Computed values

We ran HSE on an O vacancy near the interface of orthorhombic HfO2(100) on amorphous Al2O3 (5.1 Å into the amorphous Al2O3 from interface 2, at a site bonded to 3 Al) (remark: one site in one model; a metastable level; this method missed its lab check; includes rebonding) and found that its vertical +1 → 0 transition level above the valence band maximum of orthorhombic HfO2 is 4.84 eV, its reorganization energy in the final charge state, q = +1 → 0 is 1.60 eV, its vertical 0 → +1 transition level above the valence band maximum of orthorhombic HfO2 is 1.03 eV, its reorganization energy in the final charge state, q = 0 → +1 is 2.22 eV and its offset ΔQ of the potential energy minima in the configuration coordinate diagram, +1/0 is 4.5 amu^½ Å.